First-principles data

At the SevenNet-l3i5 (machine-learned potential) level, the (100) surface of CuSnO2 (space group P4/nmm) (5.7 Å film) shows an E_surf of 0.51 J m-2.
According to WC, the (100) surface of SnPb2Se2Te (space group Immm) (8.7 Å film) (remark: doubtful: it includes the strain energy of another functional's geometry) has an E_surf of 0.35 J m-2.